| crystal | symmetry | case | functional | avg. NN distance rNN [Å] | shortest As–neighbor distance in the first coordination shell [Å] | longest As–X distance (X = first-shell neighbor) [Å] |
|---|---|---|---|---|---|---|
| Mg2AsCl | P3m1 | ε_biax = +2.4% in the (0001) plane, all other strains zero | PBEsol | 2.557 | 2.629 | 2.715 |